Calculated properties

When an In atom (bonded to 5 O; 2.84 Å from the defect) at interstitial H (charge -1; as a hydroxyl; nearest metals Ga at 2.4 Å, In at 2.6 Å, In at 2.8 Å, Ga at 2.8 Å and In at 2.8 Å) in low-density a-InGaZnO4 model with ρ = 5.53 g·cm⁻³ is calculated with DFT-r2SCAN (remark: such values missed their lab check, which had only other elements; a learned potential made the glass; the structure isn't a minimum in HSE06; metals trap two of the electrons, and in HSE06 such forms are almost never as stable as charge +1; includes a lasting rearrangement of the glass), the quadrupole coupling C_Q of ¹¹⁵In is 263 MHz and the field-gradient asymmetry η is 0.41.